{"formula": "Zr6TiVN2", "sg": "#8", "xc": "r²SCAN", "average distance between Ti and its 2 nearest neighbours [Å]": 2.059, "average distance between V and its 2 nearest neighbours [Å]": 1.979}